Crystal & Symmetry & System & Functional & Result \\
\hline
Ba$_{2}$AuCu & Fm$\bar{3}$m & (1 1 0) surface, film 8.2 angstroms in thickness & GGA-PBEsol & surface energy σ 0.52 J m-2 \\
In$_{2}$AsSb & P4/nmm & Si substituting for As, site fraction 1/8 & PET-MAD-S 1.6 (machine-learned potential) & ΔE$_{sub}$ 1.01 eV \\